Computed values

[LDA] wurtz-stannite Ag2CdSiS4, arsenic-on-cadmium substitution, 1 out of 4 (remark: doubtful: it includes the strain energy of another functional's geometry): substitution energy = 2.41 eV